When the reaction O-AlH2(NEtMe2)* + H2O → O-AlH(OH)(NEtMe2)* + H2 (co-reactant's ligand exchange; following O-H* + AlH3(NEtMe2) → O-AlH2(NEtMe2)* + H2; the grafted Al is bonded to one O of the surface) on α-cristobalite SiO2(101) at a hydroxyl coverage of 4.9 nm⁻² (one OH per silanol Si) (1.63 nm² cell) is calculated with transition-state theory on HSE06-D3(BJ)//r2SCAN+rVV10 (remark: r2SCAN+rVV10 missed its lab check on barriers), the decadic logarithm of the unimolecular rate constant (s⁻¹) for reaction of the adsorbed complex at 300 °C is 6.9 and the decadic logarithm of the unimolecular rate constant (s⁻¹) for reaction of the adsorbed complex at 400 °C is 7.6.